Simulation summary

SiP (C2/m) by r²SCAN+D3(BJ) => energy of formation -0.17 eV per atom [observed: SiP (Cmc21): formation enthalpy -61.9 kJ/mol (298 K)]
ordered In0.75Al0.25P0.75As0.25 (P3m1) by DFT-HSE06 (remark: doubtful: it includes the strain energy of another functional's geometry) => energy of formation -0.40 eV per atom
C7H7IN2O (P-1) by HSE06+D3(BJ) (remark: doubtful: it includes the strain energy of another functional's geometry) => energy of formation -0.22 eV per atom
Hf2MoSe3Te3 (P3m1) by r²SCAN+rVV10 => energy of formation -0.95 eV per atom
Au4SrAs2 (R-3m) by DFT-PBEsol => energy of formation -0.31 eV per atom
Hf3IrCoSi4 (Cm) by DFT-PBEsol => energy of formation -0.82 eV per atom
W4Mn8TiTa3 (Pm-3m) by DFT-PBEsol => energy of formation -0.14 eV per atom
AgTlRuF6 (F-43m) by DFT-r2SCAN => energy of formation -1.79 eV per atom